compound, case, theory, remark, "binding energy ΔEb at EF − EV(Si) = 0 (reference: H interstitial 5.5 Å into the Si, positive for a bound state) [eV]", energy released on capture of an interstitial H atom from 5.5 Å inside the Si with the Fermi level midway between the VBM and CBM of Si [eV], energy gained on trapping H from an interstitial site 5.5 Å deep in the Si with EF at the bottom of the Si conduction band [eV]
Si-site C complexed with H in the vicinity of the Si(001)–Si4O5N2 interface, "d_int = 3.5 Å (in Si, from interface #1)", hybrid DFT (HSE06), one site in one model; not checked against measurements, 0.89, 1.22, 1.23